Relaxed structures from a DFT study of Si on C's site at the threading edge (a-type) dislocation in SiC (P63mc)

They can include metastable forms and reference structures, such as a clean host or a free molecule. Learned potentials proposed many of the starting structures, and made any amorphous part.

The defect in the dipole's cell (C239Si241, charge -2), relaxed in r2SCAN:
480
Lattice="13.9724 -16.1839 0.0157 16.7774 16.1839 -0.0009 0 0 10.0766" pbc="T T T"
Si 7.484 -5.98 0.007
Si 3.01 -3.279 0.007
Si 8.897 -3.331 0.011
Si 11.841 -3.198 0.01
Si 14.879 -3.15 0.01
Si 17.996 -3.101 0.01
Si 21.304 -2.884 0.014
Si 9.932 -0.52 0.007
Si 12.937 -0.442 0.007
Si 15.972 -0.392 0.008
Si 26.583 -0.406 0.014
Si 23.539 -0.3 0.031
Si 4.06 2.112 0.009
Si 7.646 2.105 0.022
Si 22.61 2.545 0.011
Si 21.198 5.185 0.01
Si 19.653 7.711 0.005
Si 18.173 10.334 0.002
Si 16.818 13.039 0.001
Si 4.805 -0.779 0.078
Si 7.104 -0.802 0.113
Si 19.773 2.667 0.07
Si 18.959 -0.422 0.216
C 14.863 -13.965 1.898
C 10.437 -11.251 1.888
C 13.504 -11.276 1.896
C 16.636 -11.308 1.906
C 8.997 -8.599 1.885
C 12.037 -8.608 1.893
C 15.114 -8.592 1.9
C 18.234 -8.555 1.905
C 21.331 -8.523 1.908
C 7.48 -6.015 1.878
C 10.496 -5.965 1.889
C 13.519 -5.911 1.896
C 16.602 -5.853 1.9
C 19.755 -5.7 1.911
C 22.891 -5.72 1.906
C 5.953 -3.48 1.85
C 8.895 -3.363 1.887
C 3.024 -3.273 1.888
C 11.833 -3.226 1.898
C 14.856 -3.174 1.902
C 17.97 -3.064 1.908
C 24.632 -3.072 1.906
C 21.367 -2.843 1.897
C 7.276 -0.755 1.941
C 4.672 -0.689 1.926
C 1.849 -0.496 1.874
C 10.006 -0.541 1.886
C 12.921 -0.454 1.89
C 15.883 -0.402 1.886
C 26.597 -0.413 1.899
C 29.624 -0.445 1.896
C 23.573 -0.306 1.892
C 4.12 2.096 1.896
C 7.506 2.063 1.904
C 10.764 2.221 1.894
C 13.859 2.3 1.884
C 25.524 2.314 1.878
C 28.538 2.252 1.89
C 16.823 2.399 1.862
C 22.589 2.462 1.867
C 19.729 2.559 1.911
C 5.822 4.824 1.892
C 8.973 4.897 1.9
C 12.095 4.981 1.891
C 15.15 5.038 1.883
C 24.194 5.019 1.881
C 18.153 5.099 1.876
C 21.183 5.12 1.879
C 22.724 7.64 1.88
C 10.465 7.687 1.891
C 13.561 7.7 1.887
C 16.61 7.714 1.884
C 19.651 7.681 1.881
C 21.199 10.207 1.876
C 18.179 10.322 1.884
C 12.059 10.389 1.887
C 15.142 10.373 1.886
C 16.827 13.026 1.887
C 13.779 13.059 1.888
C 18.785 -0.169 2.014
Si 13.228 -14.861 2.525
Si 11.927 -12.163 2.523
Si 15.027 -12.182 2.522
Si 10.499 -9.497 2.524
Si 13.565 -9.496 2.525
Si 16.674 -9.486 2.525
Si 19.791 -9.493 2.524
Si 8.996 -6.868 2.525
Si 5.946 -6.832 2.524
Si 12.023 -6.842 2.525
Si 15.087 -6.789 2.526
Si 18.214 -6.692 2.526
Si 21.322 -6.644 2.528
Si 4.447 -4.261 2.517
Si 7.449 -4.301 2.518
Si 10.409 -4.215 2.524
Si 13.394 -4.124 2.527
Si 16.486 -4.042 2.531
Si 26.14 -4.003 2.533
Si 22.943 -3.855 2.543
Si 19.713 -3.778 2.54
Si 5.967 -1.782 2.513
Si 8.709 -1.617 2.524
Si 3.192 -1.513 2.534
Si 11.54 -1.437 2.523
Si 14.5 -1.38 2.522
Si 24.961 -1.296 2.537
Si 28.038 -1.348 2.532
Si 5.733 0.963 2.468
Si 9.28 1.186 2.505
Si 2.385 1.253 2.503
Si 12.424 1.322 2.515
Si 15.452 1.383 2.513
Si 26.945 1.356 2.525
Si 18.362 1.535 2.51
Si 23.957 1.454 2.513
Si 4.218 3.917 2.499
Si 7.421 3.904 2.499
Si 10.588 4.027 2.51
Si 13.676 4.09 2.514
Si 25.653 4.07 2.52
Si 16.692 4.151 2.512
Si 22.649 4.18 2.525
Si 19.684 4.261 2.54
Si 8.925 6.74 2.514
Si 24.23 6.747 2.523
Si 12.03 6.786 2.516
Si 15.097 6.806 2.518
Si 18.127 6.827 2.521
Si 21.182 6.826 2.525
Si 19.665 9.401 2.522
Si 10.47 9.518 2.516
Si 13.585 9.485 2.517
Si 16.64 9.464 2.521
Si 15.263 12.143 2.519
Si 18.27 12.069 2.522
Si 17.08 14.801 2.516
Si 17.526 -1.279 2.556
Si 21.811 -0.939 2.592
Si 21.122 1.495 2.574
C 5.952 -1.869 4.33
C 13.272 -14.866 4.425
C 11.947 -12.17 4.419
C 15.043 -12.186 4.422
C 10.507 -9.505 4.415
C 13.572 -9.503 4.421
C 16.678 -9.491 4.427
C 19.792 -9.511 4.433
C 8.999 -6.876 4.408
C 12.021 -6.854 4.417
C 5.944 -6.835 4.404
C 15.081 -6.797 4.426
C 18.212 -6.705 4.434
C 21.323 -6.67 4.436
C 4.443 -4.286 4.389
C 7.451 -4.33 4.394
C 10.406 -4.241 4.407
C 13.372 -4.139 4.421
C 16.466 -4.052 4.432
C 26.172 -4.014 4.433
C 19.718 -3.801 4.444
C 8.741 -1.696 4.403
C 3.236 -1.533 4.407
C 11.506 -1.465 4.418
C 14.466 -1.4 4.419
C 28.083 -1.359 4.425
C 17.491 -1.303 4.422
C 25.004 -1.303 4.424
C 21.946 -1.229 4.386
C 5.666 1.05 4.415
C 9.251 1.181 4.423
C 2.419 1.257 4.415
C 12.368 1.31 4.42
C 26.986 1.349 4.419
C 15.392 1.368 4.418
C 23.979 1.428 4.404
C 18.292 1.579 4.394
C 21.093 1.665 4.381
C 4.219 3.925 4.409
C 7.411 3.875 4.414
C 10.572 4.013 4.415
C 13.654 4.074 4.415
C 25.668 4.059 4.414
C 16.667 4.153 4.411
C 22.667 4.207 4.402
C 19.651 4.313 4.399
C 8.92 6.72 4.417
C 12.028 6.769 4.416
C 15.091 6.802 4.412
C 18.113 6.841 4.405
C 21.18 6.837 4.403
C 24.237 6.753 4.408
C 19.663 9.397 4.4
C 10.487 9.485 4.42
C 13.596 9.477 4.415
C 16.645 9.464 4.408
C 15.291 12.135 4.41
C 18.29 12.062 4.401
C 17.129 14.786 4.411
C 22.984 -3.945 4.451
Si 18.874 -0.131 4.894
Si 14.884 -13.972 5.045
Si 10.439 -11.267 5.043
Si 13.511 -11.285 5.042
Si 16.639 -11.311 5.038
Si 8.997 -8.61 5.044
Si 12.037 -8.619 5.044
Si 15.115 -8.595 5.043
Si 18.236 -8.559 5.043
Si 21.331 -8.53 5.044
Si 7.477 -6.035 5.044
Si 10.491 -5.983 5.045
Si 13.511 -5.918 5.045
Si 16.6 -5.848 5.046
Si 19.758 -5.699 5.04
Si 22.911 -5.75 5.047
Si 5.95 -3.526 5.048
Si 8.888 -3.42 5.05
Si 3.048 -3.288 5.035
Si 11.811 -3.241 5.044
Si 14.834 -3.175 5.043
Si 24.649 -3.069 5.044
Si 17.965 -3.043 5.05
Si 21.441 -2.868 5.042
Si 4.787 -0.705 5.002
Si 12.885 -0.471 5.048
Si 15.881 -0.407 5.05
Si 26.613 -0.425 5.042
Si 23.491 -0.341 5.011
Si 7.5 2.022 5.038
Si 4.114 2.111 5.02
Si 10.745 2.212 5.038
Si 28.555 2.237 5.044
Si 13.836 2.279 5.041
Si 25.514 2.283 5.042
Si 22.565 2.438 5.016
Si 19.714 2.565 4.989
Si 5.821 4.815 5.029
Si 8.967 4.876 5.026
Si 12.09 4.965 5.033
Si 15.142 5.024 5.038
Si 24.194 5.008 5.04
Si 18.139 5.103 5.043
Si 21.177 5.106 5.035
Si 22.719 7.628 5.041
Si 10.471 7.669 5.032
Si 13.563 7.692 5.036
Si 16.609 7.71 5.038
Si 19.649 7.672 5.038
Si 21.197 10.191 5.041
Si 18.188 10.315 5.037
Si 12.07 10.386 5.035
Si 15.153 10.37 5.037
Si 16.856 13.018 5.036
Si 13.807 13.057 5.033
Si 7.258 -1.015 5.097
Si 9.949 -0.559 5.065
Si 1.92 -0.506 5.056
Si 29.668 -0.456 5.052
Si 16.799 2.385 5.053
C 18.927 -0.341 6.78
C 19.74 2.61 6.848
C 14.878 -13.966 6.939
C 13.509 -11.271 6.932
C 16.633 -11.304 6.934
C 10.446 -11.247 6.929
C 9.007 -8.58 6.924
C 12.04 -8.598 6.931
C 15.114 -8.588 6.936
C 18.234 -8.568 6.943
C 21.332 -8.537 6.944
C 7.484 -6.001 6.918
C 10.491 -5.947 6.926
C 13.514 -5.9 6.934
C 16.604 -5.852 6.942
C 19.75 -5.727 6.944
C 5.952 -3.501 6.909
C 3.042 -3.284 6.905
C 8.865 -3.35 6.916
C 11.805 -3.218 6.928
C 14.845 -3.167 6.934
C 17.981 -3.077 6.945
C 24.615 -3.061 6.944
C 5.131 -0.786 6.875
C 6.767 -0.808 6.89
C 2.048 -0.51 6.938
C 9.794 -0.545 6.942
C 12.854 -0.462 6.934
C 29.702 -0.451 6.939
C 15.893 -0.41 6.934
C 26.637 -0.42 6.929
C 23.599 -0.336 6.899
C 4.115 2.116 6.924
C 7.582 2.095 6.935
C 10.787 2.234 6.934
C 28.557 2.249 6.933
C 13.865 2.296 6.931
C 25.533 2.304 6.929
C 16.861 2.357 6.938
C 22.638 2.555 6.889
C 5.831 4.805 6.93
C 8.991 4.908 6.922
C 12.104 4.988 6.926
C 15.159 5.031 6.926
C 18.152 5.117 6.92
C 24.214 5.056 6.919
C 21.186 5.171 6.906
C 10.469 7.688 6.928
C 13.566 7.705 6.927
C 16.611 7.725 6.921
C 19.647 7.705 6.915
C 22.727 7.667 6.917
C 21.197 10.218 6.914
C 18.184 10.333 6.917
C 12.059 10.399 6.93
C 15.149 10.384 6.924
C 16.855 13.03 6.919
C 13.792 13.066 6.923
C 22.884 -5.729 6.95
C 21.321 -2.86 6.96
Si 20.142 0.875 7.291
Si 4.578 -2.496 7.547
Si 19.491 -2.055 7.545
Si 17.326 0.574 7.549
Si 22.374 0.848 7.514
Si 21.191 3.465 7.549
Si 16.529 -13.107 7.567
Si 13.365 -13.049 7.565
Si 11.992 -10.371 7.563
Si 15.084 -10.389 7.563
Si 18.231 -10.421 7.564
Si 8.966 -10.318 7.565
Si 7.489 -7.718 7.564
Si 10.521 -7.705 7.565
Si 13.565 -7.69 7.564
Si 16.658 -7.668 7.564
Si 19.777 -7.592 7.564
Si 22.877 -7.571 7.569
Si 5.955 -5.187 7.564
Si 8.96 -5.097 7.569
Si 11.963 -5.003 7.564
Si 15.017 -4.963 7.564
Si 18.124 -4.883 7.564
Si 24.492 -4.855 7.566
Si 21.315 -4.746 7.567
Si 7.338 -2.546 7.57
Si 10.24 -2.327 7.565
Si 13.248 -2.252 7.562
Si 16.318 -2.197 7.562
Si 26.267 -2.188 7.566
Si 23.091 -2.064 7.568
Si 3.762 0.341 7.565
Si 8.082 0.34 7.586
Si 0.574 0.446 7.558
Si 11.225 0.456 7.568
Si 14.289 0.514 7.566
Si 25.196 0.534 7.561
Si 28.232 0.479 7.567
Si 5.842 2.935 7.567
Si 9.123 3.1 7.556
Si 12.276 3.196 7.559
Si 15.321 3.25 7.566
Si 27.081 3.171 7.563
Si 24.134 3.321 7.561
Si 18.258 3.376 7.557
Si 7.389 5.788 7.551
Si 10.52 5.87 7.553
Si 13.614 5.917 7.557
Si 22.718 5.948 7.563
Si 16.64 5.97 7.56
Si 19.66 5.982 7.56
Si 21.189 8.502 7.56
Si 12.022 8.602 7.554
Si 15.098 8.613 7.557
Si 18.143 8.586 7.558
Si 19.728 11.153 7.557
Si 13.637 11.288 7.554
Si 16.706 11.26 7.555
Si 18.427 13.899 7.555
Si 15.389 13.96 7.553
C 8.967 -10.303 9.447
C 7.496 -7.696 9.444
C 5.96 -5.154 9.436
C 4.521 -2.481 9.429
C 7.394 -2.503 9.437
C 3.578 0.371 9.433
C 8.272 0.38 9.442
C 0.49 0.461 9.441
C 11.321 0.481 9.449
C 17.4 0.585 9.445
C 22.377 0.867 9.395
C 27.066 3.19 9.448
C 15.348 3.273 9.445
C 24.135 3.342 9.435
C 18.261 3.418 9.426
C 21.221 3.528 9.421
C 16.642 5.99 9.444
C 19.664 6.005 9.439
C 22.733 5.978 9.44
C 21.196 8.519 9.442
C 15.094 8.623 9.449
C 18.14 8.597 9.446
C 19.716 11.161 9.446
C 16.692 11.27 9.45
C 18.381 13.912 9.446
C 15.348 13.968 9.449
C 16.505 -13.098 9.47
C 13.34 -13.037 9.46
C 11.986 -10.359 9.456
C 15.076 -10.384 9.465
C 18.231 -10.426 9.471
C 10.525 -7.692 9.453
C 13.567 -7.681 9.461
C 16.657 -7.675 9.466
C 19.774 -7.593 9.472
C 22.876 -7.572 9.474
C 8.977 -5.076 9.451
C 11.977 -4.986 9.459
C 15.029 -4.957 9.463
C 18.121 -4.912 9.467
C 24.482 -4.856 9.468
C 21.312 -4.762 9.475
C 10.286 -2.302 9.455
C 13.29 -2.237 9.46
C 16.354 -2.196 9.464
C 19.5 -2.151 9.486
C 26.233 -2.185 9.467
C 23.058 -2.071 9.472
C 14.353 0.535 9.453
C 28.186 0.492 9.457
C 25.167 0.552 9.452
Si 20.566 0.729 9.476
C 5.846 2.892 9.465
C 9.15 3.116 9.464
C 12.307 3.215 9.456
C 7.388 5.786 9.459
C 10.527 5.881 9.457
C 13.622 5.931 9.451
C 12.019 8.608 9.453
C 13.623 11.294 9.451
Si 14.832 -13.96 10.084
Si 13.491 -11.265 10.083
Si 16.619 -11.299 10.085
Si 10.429 -11.238 10.081
Si 9.001 -8.573 10.083
Si 12.036 -8.591 10.082
Si 15.11 -8.584 10.082
Si 18.235 -8.563 10.083
Si 21.332 -8.526 10.086
Si 10.5 -5.939 10.084
Si 13.526 -5.888 10.083
Si 16.61 -5.853 10.082
Si 19.749 -5.727 10.088
Si 22.878 -5.716 10.086
Si 5.951 -3.439 10.065
Si 24.584 -3.049 10.089
Si 1.92 -0.499 10.069
Si 29.632 -0.442 10.087
Si 10.842 2.248 10.079
Si 13.922 2.31 10.076
Si 25.498 2.317 10.076
Si 28.514 2.256 10.081
Si 16.923 2.367 10.067
Si 5.832 4.806 10.069
Si 9.007 4.923 10.076
Si 12.124 5.001 10.075
Si 15.18 5.042 10.075
Si 18.169 5.128 10.079
Si 24.202 5.054 10.083
Si 10.472 7.7 10.072
Si 13.568 7.715 10.074
Si 16.613 7.729 10.078
Si 22.732 7.676 10.082
Si 21.201 10.235 10.08
Si 12.046 10.41 10.071
Si 15.135 10.391 10.075
Si 13.757 13.075 10.075

The defect in the dipole's cell (C239Si241), relaxed in r2SCAN:
480
Lattice="13.9724 -16.1839 0.0157 16.7774 16.1839 -0.0009 0 0 10.0766" pbc="T T T"
Si 21.331 -8.522 0.015
Si 19.74 -5.726 0.021
Si 22.875 -5.711 0.019
Si 3.004 -3.28 0.005
Si 8.892 -3.328 0.01
Si 11.838 -3.195 0.01
Si 14.879 -3.144 0.011
Si 18.009 -3.048 0.016
Si 9.932 -0.517 0.007
Si 12.944 -0.442 0.007
Si 16.001 -0.385 0.013
Si 26.526 -0.397 0.016
Si 23.39 -0.274 0.013
Si 4.059 2.112 0.013
Si 7.651 2.108 0.024
Si 10.848 2.25 0.003
Si 9.011 4.927 0.003
Si 16.812 13.04 0
Si 13.751 13.079 -0.002
Si 4.797 -0.778 0.079
Si 7.098 -0.799 0.11
Si 19.128 -0.266 0.087
C 5.948 -3.482 1.848
C 19.757 2.52 1.841
C 14.863 -13.964 1.899
C 13.507 -11.272 1.897
C 16.639 -11.307 1.909
C 10.444 -11.244 1.886
C 8.999 -8.596 1.881
C 12.039 -8.602 1.892
C 15.116 -8.587 1.901
C 18.234 -8.551 1.909
C 21.33 -8.513 1.914
C 7.477 -6.016 1.875
C 10.494 -5.96 1.887
C 13.519 -5.904 1.897
C 16.602 -5.845 1.903
C 19.748 -5.692 1.92
C 22.878 -5.691 1.919
C 8.89 -3.357 1.886
C 3.016 -3.277 1.886
C 11.833 -3.221 1.898
C 14.859 -3.168 1.902
C 17.975 -3.058 1.911
C 24.616 -3.056 1.909
C 21.344 -2.819 1.877
C 4.663 -0.692 1.927
C 7.266 -0.747 1.942
C 1.838 -0.497 1.875
C 10.009 -0.536 1.886
C 12.937 -0.453 1.891
C 15.921 -0.4 1.895
C 26.567 -0.406 1.902
C 29.607 -0.444 1.897
C 23.536 -0.285 1.882
C 18.852 -0.177 1.895
C 4.124 2.095 1.897
C 7.517 2.068 1.906
C 10.776 2.226 1.895
C 13.876 2.3 1.884
C 25.533 2.324 1.873
C 28.54 2.256 1.89
C 16.854 2.385 1.864
C 22.622 2.49 1.856
C 5.826 4.828 1.895
C 8.979 4.905 1.903
C 12.102 4.987 1.892
C 15.163 5.03 1.881
C 24.205 5.026 1.873
C 18.173 5.076 1.871
C 21.188 5.112 1.869
C 22.722 7.635 1.874
C 10.463 7.702 1.897
C 13.564 7.701 1.887
C 16.617 7.701 1.88
C 19.653 7.674 1.874
C 21.195 10.203 1.872
C 18.176 10.317 1.881
C 12.053 10.399 1.889
C 15.139 10.37 1.885
C 16.817 13.024 1.887
C 13.767 13.063 1.889
Si 21.679 -0.827 2.305
Si 13.232 -14.859 2.525
Si 11.935 -12.156 2.523
Si 15.03 -12.181 2.523
Si 10.504 -9.487 2.522
Si 13.567 -9.491 2.526
Si 16.673 -9.487 2.528
Si 19.79 -9.492 2.528
Si 8.995 -6.862 2.522
Si 5.942 -6.832 2.519
Si 12.022 -6.835 2.525
Si 15.083 -6.786 2.527
Si 18.204 -6.695 2.531
Si 21.314 -6.64 2.533
Si 4.442 -4.263 2.514
Si 7.444 -4.3 2.515
Si 10.405 -4.208 2.523
Si 13.39 -4.119 2.527
Si 16.478 -4.039 2.53
Si 26.132 -3.996 2.533
Si 19.689 -3.788 2.536
Si 22.925 -3.82 2.53
Si 5.959 -1.784 2.511
Si 8.705 -1.608 2.523
Si 3.184 -1.516 2.533
Si 11.543 -1.433 2.522
Si 14.515 -1.377 2.521
Si 17.588 -1.27 2.521
Si 24.937 -1.282 2.524
Si 28.024 -1.345 2.529
Si 5.747 0.955 2.467
Si 9.29 1.193 2.506
Si 2.388 1.251 2.504
Si 12.434 1.325 2.514
Si 15.467 1.381 2.511
Si 26.956 1.365 2.522
Si 18.394 1.5 2.489
Si 21.168 1.532 2.461
Si 23.983 1.471 2.501
Si 4.221 3.916 2.501
Si 7.427 3.906 2.502
Si 10.594 4.031 2.512
Si 13.683 4.09 2.513
Si 16.704 4.14 2.506
Si 25.669 4.085 2.515
Si 19.701 4.227 2.504
Si 22.667 4.205 2.509
Si 8.926 6.745 2.517
Si 12.031 6.793 2.517
Si 15.102 6.802 2.515
Si 18.136 6.813 2.513
Si 21.182 6.824 2.516
Si 24.235 6.757 2.516
Si 19.663 9.397 2.517
Si 10.464 9.534 2.518
Si 13.583 9.487 2.517
Si 16.641 9.456 2.517
Si 15.257 12.141 2.517
Si 18.264 12.066 2.52
Si 17.07 14.8 2.515
C 5.945 -1.873 4.328
C 13.28 -14.865 4.425
C 11.955 -12.165 4.419
C 15.046 -12.186 4.424
C 10.512 -9.494 4.413
C 13.574 -9.499 4.422
C 16.677 -9.493 4.43
C 19.792 -9.507 4.437
C 8.994 -6.877 4.405
C 5.939 -6.843 4.399
C 12.019 -6.848 4.416
C 15.076 -6.796 4.427
C 18.198 -6.715 4.439
C 21.312 -6.656 4.442
C 4.436 -4.292 4.386
C 7.444 -4.332 4.391
C 10.399 -4.237 4.406
C 13.365 -4.137 4.421
C 16.45 -4.057 4.434
C 26.145 -3.998 4.435
C 8.733 -1.689 4.403
C 3.228 -1.539 4.406
C 11.503 -1.462 4.417
C 14.467 -1.403 4.417
C 28.073 -1.358 4.424
C 17.508 -1.317 4.413
C 24.989 -1.291 4.419
C 5.678 1.046 4.415
C 9.259 1.187 4.423
C 2.423 1.254 4.416
C 12.38 1.312 4.419
C 15.411 1.364 4.413
C 27.006 1.357 4.418
C 18.338 1.513 4.396
C 21.187 1.519 4.361
C 24.052 1.486 4.399
C 4.223 3.925 4.412
C 7.416 3.879 4.417
C 10.578 4.018 4.416
C 13.661 4.076 4.413
C 16.686 4.128 4.404
C 25.689 4.082 4.41
C 19.695 4.208 4.387
C 22.671 4.191 4.389
C 8.919 6.729 4.421
C 24.235 6.748 4.402
C 12.022 6.784 4.417
C 15.095 6.793 4.41
C 18.132 6.801 4.399
C 21.178 6.815 4.394
C 16.645 9.448 4.405
C 19.659 9.385 4.396
C 10.461 9.528 4.424
C 13.586 9.481 4.415
C 15.279 12.131 4.41
C 18.281 12.055 4.399
C 17.12 14.782 4.411
C 19.665 -3.834 4.454
C 22.912 -3.82 4.451
Si 21.29 -0.51 4.505
Si 14.893 -13.971 5.047
Si 13.52 -11.28 5.044
Si 16.643 -11.314 5.041
Si 10.458 -11.249 5.043
Si 8.998 -8.607 5.041
Si 12.041 -8.61 5.044
Si 15.114 -8.595 5.045
Si 18.23 -8.57 5.049
Si 7.472 -6.036 5.041
Si 10.486 -5.979 5.043
Si 13.506 -5.915 5.046
Si 5.943 -3.528 5.046
Si 8.88 -3.416 5.048
Si 3.041 -3.293 5.034
Si 11.802 -3.239 5.044
Si 14.82 -3.177 5.046
Si 4.78 -0.71 5.002
Si 12.88 -0.47 5.048
Si 15.868 -0.409 5.044
Si 26.631 -0.407 5.048
Si 18.811 -0.186 5.013
Si 7.504 2.024 5.039
Si 4.122 2.108 5.022
Si 10.75 2.216 5.039
Si 28.576 2.246 5.047
Si 13.842 2.281 5.04
Si 25.574 2.328 5.047
Si 16.823 2.364 5.044
Si 19.75 2.471 5.026
Si 22.633 2.453 5.02
Si 5.824 4.813 5.032
Si 8.97 4.878 5.029
Si 12.091 4.971 5.034
Si 15.153 5.015 5.034
Si 24.207 5.012 5.036
Si 18.166 5.057 5.03
Si 21.184 5.09 5.026
Si 22.716 7.623 5.036
Si 10.46 7.685 5.036
Si 13.564 7.692 5.036
Si 16.619 7.69 5.034
Si 19.651 7.662 5.034
Si 21.192 10.187 5.038
Si 18.185 10.308 5.034
Si 12.062 10.396 5.039
Si 15.151 10.362 5.036
Si 16.85 13.015 5.035
Si 13.799 13.058 5.035
Si 21.329 -8.533 5.051
Si 16.587 -5.855 5.051
Si 19.731 -5.738 5.054
Si 22.877 -5.716 5.057
Si 17.929 -3.065 5.057
Si 24.636 -3.044 5.057
Si 7.246 -1.009 5.095
Si 9.944 -0.556 5.065
Si 1.917 -0.508 5.057
Si 29.669 -0.452 5.054
Si 23.646 -0.211 5.074
Si 21.274 -2.972 5.155
C 14.879 -13.965 6.941
C 13.512 -11.268 6.934
C 16.634 -11.304 6.937
C 10.451 -11.241 6.928
C 9.004 -8.581 6.92
C 12.04 -8.593 6.93
C 15.114 -8.585 6.939
C 18.232 -8.57 6.948
C 7.479 -6.002 6.915
C 10.487 -5.946 6.925
C 13.511 -5.897 6.935
C 16.6 -5.849 6.947
C 5.946 -3.502 6.907
C 3.036 -3.288 6.903
C 8.859 -3.348 6.914
C 11.8 -3.216 6.928
C 14.839 -3.165 6.936
C 24.603 -3.053 6.95
C 5.124 -0.787 6.876
C 6.761 -0.807 6.89
C 2.04 -0.511 6.938
C 9.791 -0.543 6.943
C 12.851 -0.462 6.935
C 29.693 -0.451 6.941
C 15.886 -0.415 6.929
C 26.624 -0.412 6.935
C 18.907 -0.322 6.892
C 23.602 -0.317 6.943
C 4.117 2.116 6.926
C 7.585 2.097 6.936
C 10.792 2.236 6.935
C 13.873 2.294 6.93
C 25.544 2.314 6.93
C 28.56 2.253 6.935
C 16.868 2.351 6.925
C 19.76 2.543 6.89
C 22.642 2.532 6.883
C 5.834 4.806 6.934
C 8.995 4.912 6.925
C 12.11 4.992 6.926
C 15.169 5.026 6.922
C 24.213 5.05 6.913
C 18.17 5.094 6.908
C 21.188 5.155 6.893
C 10.467 7.698 6.931
C 13.568 7.706 6.926
C 16.619 7.712 6.917
C 19.649 7.695 6.909
C 22.723 7.661 6.911
C 21.193 10.214 6.91
C 18.181 10.327 6.914
C 12.053 10.405 6.932
C 15.147 10.38 6.923
C 16.848 13.028 6.919
C 13.783 13.067 6.924
C 21.331 -8.532 6.95
C 19.739 -5.733 6.954
C 22.872 -5.711 6.956
C 17.971 -3.076 6.952
C 21.284 -2.883 7.02
Si 4.572 -2.497 7.545
Si 21.202 3.46 7.543
Si 16.532 -13.107 7.57
Si 13.372 -13.044 7.568
Si 11.998 -10.363 7.564
Si 15.088 -10.386 7.566
Si 18.231 -10.424 7.569
Si 8.969 -10.315 7.561
Si 7.487 -7.718 7.56
Si 10.519 -7.702 7.563
Si 13.564 -7.687 7.565
Si 16.656 -7.667 7.569
Si 19.77 -7.602 7.573
Si 22.875 -7.571 7.574
Si 5.951 -5.187 7.562
Si 8.954 -5.094 7.566
Si 11.957 -5.001 7.563
Si 15.01 -4.962 7.567
Si 18.115 -4.884 7.572
Si 24.489 -4.853 7.573
Si 21.298 -4.776 7.599
Si 7.331 -2.544 7.569
Si 10.233 -2.325 7.565
Si 13.239 -2.252 7.564
Si 16.303 -2.197 7.569
Si 26.266 -2.183 7.57
Si 19.462 -2.063 7.583
Si 23.089 -2.07 7.578
Si 3.758 0.341 7.567
Si 8.078 0.341 7.586
Si 0.571 0.447 7.56
Si 11.221 0.458 7.57
Si 14.279 0.514 7.567
Si 28.231 0.486 7.571
Si 17.282 0.585 7.567
Si 25.202 0.557 7.581
Si 22.345 0.843 7.554
Si 20.107 0.857 7.557
Si 5.845 2.934 7.57
Si 9.126 3.101 7.558
Si 12.279 3.198 7.559
Si 15.324 3.249 7.561
Si 27.094 3.183 7.567
Si 24.14 3.321 7.554
Si 18.265 3.361 7.551
Si 7.39 5.787 7.556
Si 10.522 5.873 7.555
Si 13.62 5.917 7.555
Si 22.718 5.946 7.555
Si 16.652 5.958 7.553
Si 19.665 5.977 7.553
Si 21.188 8.501 7.556
Si 12.023 8.604 7.556
Si 15.103 8.607 7.555
Si 18.145 8.582 7.554
Si 19.725 11.151 7.555
Si 13.637 11.287 7.555
Si 16.705 11.257 7.554
Si 18.423 13.898 7.555
Si 15.386 13.96 7.554
C 8.96 -10.309 9.443
C 7.49 -7.701 9.44
C 5.956 -5.155 9.433
C 8.972 -5.076 9.45
C 4.515 -2.482 9.427
C 7.389 -2.501 9.437
C 3.567 0.371 9.435
C 8.272 0.382 9.443
C 17.427 0.604 9.442
C 22.051 0.849 9.433
C 20.409 0.86 9.433
C 27.058 3.194 9.449
C 15.364 3.269 9.443
C 24.11 3.323 9.424
C 18.303 3.372 9.417
C 21.207 3.51 9.408
C 13.633 5.931 9.45
C 16.664 5.967 9.439
C 19.669 5.998 9.431
C 22.723 5.965 9.432
C 21.194 8.515 9.437
C 15.101 8.616 9.448
C 18.142 8.592 9.441
C 19.712 11.159 9.443
C 16.688 11.269 9.448
C 18.372 13.912 9.446
C 15.337 13.969 9.449
C 14.443 -15.722 9.459
C 16.503 -13.096 9.473
C 13.335 -13.034 9.462
C 11.986 -10.355 9.456
C 15.078 -10.378 9.467
C 18.232 -10.422 9.476
C 10.522 -7.693 9.451
C 13.568 -7.675 9.462
C 16.662 -7.659 9.47
C 19.771 -7.587 9.48
C 22.875 -7.56 9.48
C 11.975 -4.984 9.459
C 15.03 -4.948 9.465
C 18.133 -4.87 9.474
C 21.302 -4.764 9.492
C 24.475 -4.845 9.473
C 10.284 -2.3 9.454
C 13.292 -2.234 9.461
C 16.362 -2.182 9.469
C 26.215 -2.177 9.47
C 19.541 -2.059 9.49
C 23.031 -2.068 9.474
C 11.329 0.482 9.451
C 14.372 0.533 9.455
C 28.145 0.495 9.461
C 25.071 0.568 9.459
C 5.849 2.895 9.468
C 9.158 3.12 9.466
C 12.318 3.216 9.456
C 7.391 5.792 9.463
C 10.532 5.887 9.46
C 12.022 8.614 9.455
C 13.619 11.296 9.451
Si 14.829 -13.958 10.086
Si 13.493 -11.26 10.084
Si 16.619 -11.298 10.088
Si 10.431 -11.231 10.079
Si 8.998 -8.573 10.079
Si 12.036 -8.585 10.082
Si 15.112 -8.576 10.085
Si 18.231 -8.562 10.088
Si 7.479 -5.98 10.08
Si 10.496 -5.937 10.082
Si 13.524 -5.883 10.083
Si 16.612 -5.834 10.085
Si 5.946 -3.439 10.063
Si 24.576 -3.038 10.089
Si 21.294 -2.883 10.065
Si 1.908 -0.498 10.069
Si 29.609 -0.439 10.088
Si 13.932 2.309 10.075
Si 25.489 2.329 10.074
Si 28.51 2.262 10.082
Si 16.932 2.368 10.064
Si 19.822 2.544 10.058
Si 22.582 2.53 10.068
Si 5.834 4.807 10.073
Si 12.131 5.004 10.076
Si 15.19 5.038 10.071
Si 24.195 5.05 10.074
Si 18.192 5.099 10.07
Si 21.191 5.174 10.076
Si 10.475 7.706 10.076
Si 13.574 7.714 10.073
Si 16.624 7.717 10.073
Si 19.654 7.709 10.074
Si 22.727 7.672 10.075
Si 21.198 10.235 10.076
Si 18.172 10.332 10.075
Si 12.046 10.414 10.073
Si 15.137 10.388 10.074
